- chalcopyrite MgSiN2: GGA-PBEsol theoretical energy band gap 3.4 eV; vs experimental value: MgSiN2 (Pna21): band gap 5.6 eV (X-ray emission and absorption)
- Sn2Si3C4Ge(11-20) slab (space group R3m), 3.4 Å thick film: MACE-MPA-0 (machine-learned potential) surface energy per unit area 0.9 J/m^2
- BaTeS2(100) slab (space group P-421m), 14.4 Å thick film: HSE06@PBE theoretical min. direct gap 2.039 eV
- Ni (space group Fm-3m), (111) surface, 9.9 Å film: GGA-PBE magnetization M 0.7 Bohr magnetons per atom